Computed values

| formula | case | theory | remark | result |
|---|---|---|---|---|
| amorphous In-Ga-Zn oxide (In:Ga:Zn = 1:2:1) | O atom (bonded to 1 In and 2 Ga; 3.50 Å from the defect) at interstitial H (charge -1; as a hydroxyl; nearest metals Zn at 2.5 Å, Zn at 2.5 Å, Zn at 2.5 Å, Ga at 3.2 Å and Ga at 3.2 Å) | LAK on r2SCAN geometries | such values missed their lab check; a learned potential made the glass; metals trap two of the electrons, and in HSE06 such forms are almost never as stable as charge +1; includes a lasting rearrangement of the glass | quadrupole coupling C_Q of ¹⁷O 6.07 MHz |
| low-density non-crystalline InGaZnO4 (mass density 5.24 g/cm³) | O atom (bonded to 1 In and 2 Ga; 3.46 Å from the defect) at an O vacancy (charge +2; the missing O was bonded to 2 In and 2 Zn; nearest metals In at 2.0 Å, Zn at 2.2 Å, Zn at 2.3 Å, Ga at 3.4 Å and Ga at 3.8 Å) | LAK on r2SCAN geometries | such values missed their lab check; a learned potential made the glass; includes a lasting rearrangement of the glass | quadrupole coupling C_Q of ¹⁷O 5.81 MHz |
| In-Ga-Zn oxide (amorphous, 2:1:1 metal atomic ratio) | O atom (bonded to 3 In and 1 Zn; to 2 In and 1 Zn without the defect; 3.15 Å from the defect) at interstitial H (charge -1; as H on metal; nearest metals In at 1.7 Å, In at 2.1 Å, Zn at 2.5 Å, In at 3.2 Å and In at 3.4 Å) | LAK on r2SCAN geometries | such values missed their lab check; a learned potential made the glass; usually not the lowest form at this charge; includes a lasting rearrangement of the glass | quadrupole coupling C_Q of ¹⁷O 3.24 MHz |
| amorphous ternary oxide containing indium and zinc in a mole ratio of 1 to 1 | O atom (bonded to 3 In; 2.42 Å from the defect) at an O vacancy holding two H (charge 0; as two H on metals; the missing O was bonded to 4 In; nearest metals In at 2.1 Å, In at 2.2 Å, In at 2.2 Å, In at 2.3 Å and Zn at 3.5 Å) | r²SCAN | such values missed their lab check; a learned potential made the glass | quadrupole coupling C_Q of ¹⁷O 5.60 MHz; field-gradient asymmetry η 0.64 |
| In-Ga-Zn oxide (amorphous, 1:3:2 metal atomic ratio) | O atom (bonded to 2 Ga and 1 Zn; 3.08 Å from the defect) at an O vacancy holding one H (charge -1; as H on metal; the missing O was bonded to 3 Ga; nearest metals Ga at 1.4 Å, In at 2.1 Å, Zn at 2.4 Å, Ga at 3.3 Å and Ga at 3.4 Å) | HSE06 on r2SCAN geometries | such values missed their lab check; a learned potential made the glass; metals trap two of the electrons, and in HSE06 such forms are almost never as stable as charge +1 | quadrupole coupling C_Q of ¹⁷O 6.35 MHz |
| amorphous In-Ga-Zn oxide (In:Ga:Zn = 3:1:2) | O atom (bonded to 3 In at 2.05 to 2.18 Å), defect-free, quenched sample 3 | r²SCAN | such values missed their lab check; a learned potential made the glass | quadrupole coupling C_Q of ¹⁷O -1.76 MHz; field-gradient asymmetry η 0.72 |
| amorphous ternary oxide containing indium and zinc in a mole ratio of 1 to 3 | O atom (bonded to 2 In and 2 Zn; 3.10 Å from the defect) at an O vacancy (charge +2; the missing O was bonded to 1 In and 3 Zn; nearest metals Zn at 2.0 Å, Zn at 2.3 Å, In at 2.6 Å, Zn at 2.7 Å and Zn at 3.3 Å) | r²SCAN | such values missed their lab check; a learned potential made the glass | quadrupole coupling C_Q of ¹⁷O 1.29 MHz; field-gradient asymmetry η 0.58 |
| In-Ga-Zn oxide (amorphous, 2:2:1 metal atomic ratio) | O atom (bonded to 2 Ga and 1 Zn; to 1 In, 2 Ga and 1 Zn without the defect; 3.99 Å from the defect) at interstitial H (charge +1; as a hydroxyl; nearest metals Ga at 2.2 Å, Ga at 2.5 Å, Ga at 2.7 Å, In at 2.8 Å and Ga at 3.3 Å) | LAK on r2SCAN geometries | such values missed their lab check; a learned potential made the glass | quadrupole coupling C_Q of ¹⁷O -4.40 MHz |
| In-Ga-Zn oxide (amorphous, 10:1:1 metal atomic ratio) | O atom (bonded to 3 In; to 4 In without the defect; 3.66 Å from the defect) at an O vacancy (charge 0; the missing O was bonded to 4 In; nearest metals In at 1.7 Å, In at 2.3 Å, In at 2.6 Å, In at 2.7 Å and Ga at 3.4 Å) | HSE06 on r2SCAN geometries | such values missed their lab check; a learned potential made the glass; it may ionize in a larger cell | quadrupole coupling C_Q of ¹⁷O -3.31 MHz |
| amorphous Ga-Zn oxide (Ga:Zn = 2:1) | O atom (bonded to 2 Ga and 1 Zn at 1.84 to 2.01 Å), defect-free, quenched sample 2 | LAK on r2SCAN geometries | such values missed their lab check; a learned potential made the glass | quadrupole coupling C_Q of ¹⁷O 5.01 MHz |
| In-Ga-Zn oxide (amorphous, 1:4:1 metal atomic ratio) | O atom (bonded to 1 In, 1 Ga and 1 Zn; to 1 In, 1 Ga and 2 Zn without the defect; 3.96 Å from the defect) at interstitial H (charge -1; as H on metal; nearest metals Ga at 1.6 Å, Ga at 1.7 Å, Ga at 2.9 Å, Ga at 3.1 Å and Ga at 3.2 Å) | LAK on r2SCAN geometries | such values missed their lab check; a learned potential made the glass; usually not the lowest form at this charge | quadrupole coupling C_Q of ¹⁷O 6.13 MHz |
| In-Ga-Zn oxide (amorphous, 4:2:3 metal atomic ratio) | O atom (bonded to 3 In and 1 Ga; 2.82 Å from the defect) at an O vacancy holding two H (charge 0; as two H on metals; the missing O was bonded to 3 In and 1 Zn; nearest metals Zn at 2.1 Å, In at 2.2 Å, In at 2.3 Å, In at 2.5 Å and Zn at 3.1 Å) | HSE06 on r2SCAN geometries | such values missed their lab check; a learned potential made the glass | quadrupole coupling C_Q of ¹⁷O -1.70 MHz |
| amorphous ternary oxide containing gallium and zinc in a mole ratio of 1 to 5 | O atom (bonded to 1 Ga and 3 Zn; 3.89 Å from the defect) at interstitial H (charge -1; as a hydroxyl; nearest metals Zn at 2.2 Å, Ga at 2.3 Å, Zn at 2.5 Å, Zn at 2.6 Å and Zn at 2.7 Å) | LAK on r2SCAN geometries | such values missed their lab check; a learned potential made the glass; metals trap two of the electrons, and in HSE06 such forms are almost never as stable as charge +1; includes a lasting rearrangement of the glass | quadrupole coupling C_Q of ¹⁷O 3.63 MHz |
| amorphous In-Zn oxide (In:Zn = 1:2) | O atom (bonded to 2 In and 2 Zn at 1.95 to 2.60 Å), defect-free, quenched sample 1 | r2SCAN with semicore states | such values missed their lab check; a learned potential made the glass | quadrupole coupling C_Q of ¹⁷O -1.66 MHz |
| amorphous ternary oxide containing indium and gallium in a mole ratio of 1 to 2 | O atom (bonded to 2 In and 1 Ga at 1.84 to 2.21 Å) (the lower in coupling of 2 such), pristine, quenched model 2 | HSE06 on r2SCAN geometries | such values missed their lab check; a learned potential made the glass | quadrupole coupling C_Q of ¹⁷O 4.91 MHz |
| amorphous ternary oxide containing indium and gallium in a mole ratio of 1 to 1 | O atom (bonded to 2 In and 1 Ga; 3.16 Å from the defect) at an O vacancy holding one H (charge +1; as H on metal; the missing O was bonded to 3 In; nearest metals In at 2.0 Å, In at 2.2 Å, In at 2.5 Å, Ga at 3.4 Å and In at 3.4 Å) | r²SCAN | such values missed their lab check; a learned potential made the glass; the sign means little, as η is near 1 | quadrupole coupling C_Q of ¹⁷O -4.98 MHz; field-gradient asymmetry η 0.98 |
| amorphous In-Ga oxide (In:Ga = 3:1) | O atom (bonded to 1 In and 2 Ga at 1.81 to 2.10 Å), defect-free, quenched sample 2 | r2SCAN with semicore states | such values missed their lab check; a learned potential made the glass | quadrupole coupling C_Q of ¹⁷O 4.77 MHz |
| In2O3 (amorphous) | O atom (bonded to 4 In; 3.91 Å from the defect) at interstitial H (charge +1; as a hydroxyl; nearest metals In at 2.6 Å, In at 2.6 Å, In at 2.9 Å, In at 3.0 Å and In at 3.2 Å) | LAK on r2SCAN geometries | such values missed their lab check; a learned potential made the glass; the sign means little, as η is near 1 | quadrupole coupling C_Q of ¹⁷O -1.37 MHz |
| amorphous In-Ga-Zn oxide (In:Ga:Zn = 4:1:1) | O atom (bonded to 2 In and 2 Zn; 3.96 Å from the defect) at interstitial H (charge +1; as a hydroxyl; nearest metals Zn at 2.5 Å, In at 2.6 Å, Ga at 2.6 Å, In at 2.7 Å and In at 3.0 Å) | r²SCAN | such values missed their lab check; a learned potential made the glass | quadrupole coupling C_Q of ¹⁷O -2.32 MHz; field-gradient asymmetry η 0.35 |
| In-Ga-Zn oxide (amorphous, 2:3:1 metal atomic ratio) | O atom (bonded to 1 In and 2 Ga; 2.57 Å from the defect) at an O vacancy (charge +2; the missing O was bonded to 1 In and 2 Ga; nearest metals In at 2.1 Å, Ga at 2.3 Å, Ga at 2.5 Å, Ga at 2.6 Å and Ga at 3.5 Å) | HSE06 on r2SCAN geometries | such values missed their lab check; a learned potential made the glass | quadrupole coupling C_Q of ¹⁷O 4.52 MHz |
| In-Ga-Zn oxide (amorphous, 3:1:1 metal atomic ratio) | O atom (neighbours Ga at 1.80 Å (which has 4 O), In at 2.06 Å (4 O), Zn at 2.06 Å (5 O); 3.22 Å from the defect) at an O vacancy (charge 0; the missing O was bonded to 3 In and 1 Ga; nearest metals Ga at 1.6 Å, In at 1.8 Å, In at 2.4 Å, In at 2.7 Å and In at 3.4 Å) | HSE06 on r2SCAN geometries | such values missed their lab check; a learned potential made the glass | quadrupole coupling C_Q of ¹⁷O 5.19 MHz; field-gradient asymmetry η 0.66 |
| In-Ga-Zn oxide (amorphous, 5:1:6 metal atomic ratio) | O atom (neighbours Zn at 1.91 Å (which has 3 O), Ga at 2.00 Å (5 O), In at 2.20 Å (7 O), In at 2.55 Å (5 O); 2.71 Å from the defect) at an O vacancy holding one H (charge -1; as H on metal; the missing O was bonded to 3 In; nearest metals In at 1.9 Å, In at 2.2 Å, In at 2.4 Å, In at 2.5 Å and Ga at 3.6 Å) | r²SCAN | such values missed their lab check; a learned potential made the glass; it may ionize in a larger cell; metals trap two of the electrons, and in HSE06 such forms are almost never as stable as charge +1; includes a lasting rearrangement of the glass | quadrupole coupling C_Q of ¹⁷O -2.00 MHz; field-gradient asymmetry η 0.45 |
| amorphous In-Zn oxide (In:Zn = 2:1) | O atom (bonded to 4 In; 2.46 Å from the defect) at interstitial H (charge -1; as H on metal; nearest metals In at 1.9 Å, In at 1.9 Å, In at 3.0 Å, In at 3.1 Å and In at 3.4 Å) | HSE06 on r2SCAN geometries | such values missed their lab check; a learned potential made the glass; the structure isn't a minimum in HSE06; usually not the lowest form at this charge | quadrupole coupling C_Q of ¹⁷O -2.29 MHz |
| amorphous In-Ga-Zn oxide (In:Ga:Zn = 1:1:4) | O atom (bonded to 1 Ga and 3 Zn; 3.04 Å from the defect) at an O vacancy (charge 0; the missing O was bonded to 1 Ga and 2 Zn; nearest metals Ga at 1.5 Å, Zn at 1.7 Å, Zn at 1.7 Å, Zn at 3.4 Å and Zn at 3.4 Å) | r²SCAN | such values missed their lab check; a learned potential made the glass | quadrupole coupling C_Q of ¹⁷O 2.62 MHz; field-gradient asymmetry η 0.73 |